Computed values

With r²SCAN+rVV10, we obtain for monoclinic zirconium molybdate (space group C2/m, monoclinic) a rms displacement along one axis at 298 K (Zr) of 0.105 Å, a rms displacement along one axis at 298 K (Mo) of 0.102 Å and a rms displacement along one axis at 298 K (O) of 0.130 Å. With PBEsol + spin-orbit coupling, we obtain for tetragonal BaPtSn<sub>3</sub> (space group I4mm, tetragonal) an electron phonon coupling lambda of 0.30, a three lowest branches share of lambda of 29 %, a superconducting temperature of 0.00 K, a superconducting temperature anisotropic of 0.00 K, a Sommerfeld coefficient with phonon enhancement of 4.9 mJ/(K² mol of formula units) and a states of both spins at Fermi level of 0.32 per eV per atom. Calculations on electrons in rhombohedral arsenic(III) selenide (space group R-3m, rhombohedral) with HSE06 + spin-orbit coupling yield a Seebeck coefficient at 600 K (doping 1e+18 per cm³) of -468 μV/K, a Seebeck coefficient at 600 K (doping 1e+19 per cm³) of -289 μV/K, a Seebeck coefficient at 600 K (doping 1e+20 per cm³) of -154 μV/K and a Seebeck coefficient at 600 K (doping 1e+21 per cm³) of -87 μV/K. With r²SCAN, we obtain for 2H-copper scandium oxide (space group P6<sub>3</sub>/mmc, hexagonal) a Frohlich binding (hole) of 235 meV and a Frohlich binding (electron) of 97 meV.